| compound | space group | theory | result |
|---|---|---|---|
| Sr3As | R-3m | r2SCAN+rVV10 | total magnetic moment per atom 0.18 μB/atom |
| C16H15AgClN3 | P-1 | HSE06 | calculated minimum direct band gap 3.53 eV; calculated band gap with SOC 3.51 eV |
| NaPuSn2Cl8 | P-1 | r2SCAN+rVV10 | plutonium site moment 4.71 Bohr magnetons |
| ordered PdGe0.5Si0.5 | Pmc21 | r2SCAN | ρλ along the worst axis 18.9 ×10⁻¹⁶ Ω m² |
| SrMg4Si3 | P4/mmm | r2SCAN | stiffness matrix element C11 123 GPa; stiffness matrix element C12 18.4 GPa; stiffness matrix element C13 28.3 GPa; stiffness matrix element C33 120 GPa; stiffness matrix element C44 49.3 GPa; stiffness matrix element C66 39.1 GPa |
| BaMgCdBr6 | P-31c | r2SCAN+rVV10 shifted to the HSE06 gap | energy at which direct absorption first reaches 1 per micrometre 4.91 eV; calculated optical absorption onset relative to E_g 0.14 eV; energy at which direct absorption first reaches 10 per micrometre 5.21 eV; direct absorption coefficient at 589 nm 0.00 per μm; theoretical maximum power conversion efficiency of a 0.5 μm thick solar cell from direct absorption 0.0 % |
| Zr2CoAg | P4/mmm | r2SCAN | absorptive part of the interband relative permittivity at 3 eV 13; absorptive part of the interband relative permittivity at 5 eV 8.1 |
| La4Mg | I4/mmm | r2SCAN | d(log moment)/d(log volume) 1.38; inverse volume compressibility 26.9 GPa |
| Mn2Fe3Al3 | Immm | r2SCAN | d(log moment)/d(log volume) 0.84; inverse volume compressibility 117 GPa |
| CaPd2SiAs | I4mm | r2SCAN | incompressibility 108 GPa |
| Y3InO | P63/mmc | r2SCAN | yttrium site moment 0.15 Bohr magnetons; indium site moment -0.09 Bohr magnetons |
| Rb3NaRu2O8 | P-3m1 | r2SCAN | density-of-states mass of conduction electrons 7.4 m_0; CB effective density of states at room temperature 5e+20 per cm³; CB1–CB2 separation within the CBM spin channel 0.01 eV; hole mass 16 m_0; density-of-states mass m_d* for holes 12 m_0; effective density of states at the valence band edge at room temperature 1.1e+21 per cm³ |